PBEsol, harmonic gives Li3Sc3Ge2As in P-62m (element: As) a root-mean-square displacement of As along one axis at 298 K by PBEsol of 0.106 Å.